Q: What does hybrid DFT (HSE06) give for neutral antisite Al on the Sb sublattice (6-fold site) in AlIn5As3Sb3 in Amm2, No. 38 (24-site supercell, all Δμ = 0 relative to the elemental phases) (remark: doubtful: it includes the strain energy of another functional's geometry)?
A: The formation energy is 0.79 eV.